Simulation summary

Calculations on the reaction Al(CH3CH(CH3)O)(CH3)* → Al(CH3CH(CH3)O)* + CH3* on Al-terminated γ-TiAl(110) with rev-vdW-DF2 yield a stretched Al-C bond length in the TS geometry (bond breaking) of 2.50 angstrom, a modulus of the imaginary harmonic frequency of the transition structure on a rigid slab of 60 1/cm, a Bader charge on the adsorbate in the transition state (net) of -0.79 e and a zero-point energy correction to the forward activation energy of -0.03 eV.

Calculations on the reaction AlCpCl2* → AlCl2* + (Cp)* on Al/Co-terminated CoAl(110) with rev-vdW-DF2 yield a stretched Al-C bond length in the TS geometry (bond breaking) of 3.29 angstrom, a modulus of the imaginary harmonic frequency of the transition structure on a rigid slab of 84 1/cm, a Bader charge on the adsorbate in the transition state (net) of -0.51 e and a zero-point energy correction to the forward activation energy of -0.03 eV.

Calculations on the reaction Al(CH3CH(CH2)CH3)3Cl* + TiCpCl2* → Al(CH3CH(CH2)CH3)2Cl* + Ti(CH3CH(CH2)CH3)CpCl2* on Al-terminated Al3Ti(110) with rev-vdW-DF2 (remark: further bonds break past the saddle) yield a stretched Al-C bond length in the TS geometry (bond breaking) of 2.52 angstrom, a C–Ti distance in the transition state, forming bond of 2.34 angstrom, a modulus of the imaginary harmonic frequency of the transition structure on a rigid slab of 80 1/cm, a Bader charge on the adsorbate in the transition state (net) of -1.08 e and a zero-point energy correction to the forward activation energy of 0.05 eV.

With rev-vdW-DF2, we obtain for the reaction Al(C2H5)3* → Al(C2H5)2* + C2H5* on Al/Ni-terminated NiAl(110) precovered with 3.0 (Cp) per nm² (1.64 nm² cell) a stretched Al-C bond length in the TS geometry (bond breaking) of 2.71 angstrom, a modulus of the imaginary harmonic frequency of the transition structure on a rigid slab of 120 1/cm, a Bader charge on the adsorbate in the transition state (net) of -0.20 e and a zero-point energy correction to the forward activation energy of 0.03 eV.